* Nb7Ru (Im-3m): r²SCAN density of states within about 0.2 eV of the Fermi level 1.071 states/eV per atom
* Li2ZnBr2I2 (P1): r²SCAN static dielectric constant 5.3
* Hf3Co2V2Si5 (Pmm2): SevenNet-0 (machine-learned potential) lowest optical phonon at the zone centre (negative if imaginary) -101.2 cm⁻¹
* AgAl4 (R-3m): vdW-DF3-opt2 density of states within about 0.2 eV of the Fermi level 0.321 states/eV per atom
* LiSeAsS (Cm): GGA-PBEsol extinction coefficient at 193 nm 1.782
* scheelite-type strontium tungstate, +3% shear deformation between [001] and [100]: r²SCAN electron effective mass 3.02 m_e
* ordered Hg0.8Zn0.2Se0.2Te0.8 (I-4m2): vdW-DF2 volume 37.8 Å³/atom
* spinel nickel germanate, uniaxial strain ε = +3% along [110]: rigid-ion Morse (force field) energy relative to the unstrained cell 6.625 meV/atom, uniaxial stress, positive in tension 6.865 GPa